Calculated properties

According to r2SCAN+D3(BJ), Zr2S2SeTe [P3m1] (+1% biaxial strain in the (0001) plane) (remark: without LO-TO splitting) has a highest zone-center phonon frequency of 313 cm⁻¹.

According to PET-OMAD-S (machine-learned potential), In<sub>2</sub>Al<sub>2</sub>P<sub>3</sub>As [P-4m2] (remark: without LO-TO splitting) has a highest zone-center phonon frequency of 412 cm⁻¹.

According to EAM (force field), W<sub>5</sub>Mo<sub>4</sub> [I4/mmm] (-2% biaxial strain in the (100) plane) (remark: without LO-TO splitting) has a highest zone-center phonon frequency of 259 cm⁻¹.

At the HSE06 level, CsCl-type RhIn [Pm-3m] (-1.6% biaxial strain in the (110) plane) (remark: without LO-TO splitting) shows a highest zone-center phonon frequency of 199 cm⁻¹.

According to r2SCAN, ordered Ga<sub>0.25</sub>Al<sub>0.75</sub>N [C2/m] (at 4 GPa) (remark: without LO-TO splitting) has a highest zone-center phonon frequency of 765 cm⁻¹.

According to MACE-MPA-0 (machine-learned potential), Pb<sub>3</sub>Sc<sub>4</sub>O<sub>9</sub> [R-3] (remark: without LO-TO splitting) has a highest zone-center phonon frequency of 679 cm⁻¹.

According to PBEsol, ordered LaIn<sub>0.75</sub>Ga<sub>0.25</sub> [R-3m] (remark: without LO-TO splitting) has a highest zone-center phonon frequency of 133 cm⁻¹.

According to HSE06, CaMg<sub>5</sub>P<sub>4</sub> [P-3m1] (+2.4% biaxial strain in the (0001) plane, other dimensions held) (remark: without LO-TO splitting) has a highest zone-center phonon frequency of 348 cm⁻¹.

According to HSE06, Ca3PN3 [P4/mmm] (remark: without LO-TO splitting) has a highest zone-center phonon frequency of 1138 cm⁻¹.

According to r2SCAN, HgGa<sub>2</sub>S<sub>2</sub>Se<sub>2</sub> [C2] (+4.5% shear strain between [100] and [010]) (remark: without LO-TO splitting) has a highest zone-center phonon frequency of 348 cm⁻¹.

According to PBEsol, MgHgZnTe<sub>3</sub> [Cm] (remark: without LO-TO splitting) has a highest zone-center phonon frequency of 254 cm⁻¹.

At the PET-MAD-S 1.6 (machine-learned potential) level, monoclinic WO<sub>3</sub> [P2<sub>1</sub>/c] (+3% uniaxial strain along [010]) (remark: without LO-TO splitting) shows a highest zone-center phonon frequency of 1038 cm⁻¹.

At the HSE06 level, CdZn<sub>2</sub>S<sub>3</sub> [P3m1] (at 1.5 GPa) (remark: without LO-TO splitting) shows a highest zone-center phonon frequency of 347 cm⁻¹.

According to r2SCAN, Sc4PAs3 [Cmmm] (-1.5% uniaxial strain along [010]) (remark: without LO-TO splitting) has a highest zone-center phonon frequency of 311 cm⁻¹.

According to HSE06, V<sub>2</sub>Ni [Fmmm] (remark: without LO-TO splitting) has a highest zone-center phonon frequency of 312 cm⁻¹.

According to BLYP, K<sub>5</sub>AuO<sub>2</sub>Se [P4/mmm] (remark: without LO-TO splitting) has a highest zone-center phonon frequency of 543 cm⁻¹.

At the r2SCAN level, Ba2ScTaO6 [Fm-3m] (on the lattice of Ba2FeTaO6) (remark: without LO-TO splitting) shows a highest zone-center phonon frequency of 862 cm⁻¹.

According to r2SCAN+D4, argyrodite Li<sub>6</sub>PO<sub>5</sub>Br (on the lattice of Li6PO5Cl) (remark: without LO-TO splitting) has a highest zone-center phonon frequency of 1045 cm⁻¹.

According to HSE06, Ag<sub>2</sub>O<sub>3</sub> [Fdd2] (-1% biaxial strain in the (100) plane) (remark: without LO-TO splitting) has a highest zone-center phonon frequency of 615 cm⁻¹.

According to r2SCAN, rhombohedral LaAlO3 [R-3c] (remark: without LO-TO splitting) has a highest zone-center phonon frequency of 768 cm⁻¹.

According to HSE06, MgSc2Pd3 [P4/mmm] (+2.4% uniaxial strain along [110]) (remark: without LO-TO splitting) has a highest zone-center phonon frequency of 284 cm⁻¹.

At the rVV10 level, ZrMoTe<sub>4</sub> [Pmmn] (remark: without LO-TO splitting) shows a highest zone-center phonon frequency of 227 cm⁻¹.

According to HSE06, MgZn<sub>3</sub>Se<sub>2</sub>Te<sub>2</sub> [P3m1] (-3.6% biaxial strain in the (0001) plane) (remark: without LO-TO splitting) has a highest zone-center phonon frequency of 323 cm⁻¹.

At the PBEsol level, ReB<sub>2</sub> [R-3m] (remark: without LO-TO splitting) shows a highest zone-center phonon frequency of 888 cm⁻¹.

At the r2SCAN level, SrPdAg<sub>4</sub> [P-6m2] (-2% biaxial strain in the (10-10) plane) (remark: without LO-TO splitting) shows a highest zone-center phonon frequency of 211 cm⁻¹.

At the r2SCAN level, B2 MnPd [Pm-3m] (+2% biaxial strain in the (110) plane) (remark: not the ground state; without LO-TO splitting) shows a highest zone-center phonon frequency of 211 cm⁻¹.

At the MACE-MPA-0 (machine-learned potential) level, MgLaAgSi<sub>2</sub> [I-4m2] (remark: without LO-TO splitting) shows a highest zone-center phonon frequency of 409 cm⁻¹.

According to PET-OMat-S (machine-learned potential), Rb<sub>2</sub>CdGeSe<sub>4</sub> [I-42m] (remark: without LO-TO splitting) has a highest zone-center phonon frequency of 257 cm⁻¹.

At the HISS level, Co4Al3Ge [P4/mmm] (remark: doubtful: the cells may be in different spin or electronic states, so their differences needn't come from the stated change; without LO-TO splitting) shows a highest zone-center phonon frequency of 341 cm⁻¹.

According to r2SCAN+D3(BJ), BaPbI [R-3m] (+1% uniaxial strain along [11-20]) (remark: without LO-TO splitting) has a highest zone-center phonon frequency of 119 cm⁻¹.

According to SevenNet-l3i5 (machine-learned potential), AuMnS<sub>2</sub> [R-3m] (remark: without LO-TO splitting) has a highest zone-center phonon frequency of 439 cm⁻¹.

At the PET-MAD-S 1.6 (machine-learned potential) level, Ti4Pd [I4/mmm] (remark: without LO-TO splitting) shows a highest zone-center phonon frequency of 286 cm⁻¹.